Computed values

cadmium neptunium bromide (CdNpBr$_{6}$) (space group #12)
functional: r²SCAN+rVV10
absolute value of the spin moment μ$_{S}$ at the Np site (SOC included): 2.81 Bohr magnetons

rubidium gallium hafnium bromide (RbGaHfBr$_{6}$) (space group #163)
functional: r²SCAN+rVV10
Br-site V$_{zz}$: 13.3 ×10²¹ V/m²
bromine electric field gradient (EFG) asymmetry parameter: 0.63
unsigned quadrupole coupling constant (QCC) of Br: 99.6 MHz
highest Br NQR frequency: 53.0 MHz

Cr-Ni-Rh compound Cr$_{3}$Ni$_{3}$Rh$_{2}$ (space group #71)
functional: DFT-r2SCAN
C44: 143 GPa
C55: 135 GPa
C66: 156 GPa

La-Ga-Al compound La$_{3}$Ga$_{2}$Al$_{4}$ (space group #12)
functional: DFT-r2SCAN
C44: 56.7 GPa
C55: 45.1 GPa
C66: 55.6 GPa
C15: -16.0 GPa
C25: -1.6 GPa
C35: -13.7 GPa